PBEsol gives SiC: 4H-SiC with 1 B, 2 C and 1 O added, and 1 Si removed, in charge state −1, structure a1e57e an energy relative to the starting structure of -2.24 eV.
PBEsol predicts that Si: silicon with 1 C, 2 O and 2 H added, structure 0cd91a has an energy relative to the starting structure of -7.31 eV.
PBEsol gives HfO2: polar orthorhombic HfO2 with 1 N, 1 Ti and 1 H added, and 1 Hf and 2 O removed, in charge state +2, structure e2bfd4 an energy relative to the starting structure of -0.80 eV.
r2SCAN meta-GGA predicts that SiO2: α-quartz with 1 N and 2 Si added, and 1 O removed, in charge state −1, structure 1e2bec has an energy relative to the starting structure of -1.88 eV.
PBEsol gives GaN: the GaN(10−10) surface with 1 Mg and 1 O added, structure bb016c an energy relative to the starting structure of 1.23 eV.
r2SCAN meta-GGA gives Al2O3: the α-Al2O3(0001) surface with 2 Al and 2 F added, and 1 O removed, structure ba6846 an energy relative to the starting structure of -0.43 eV.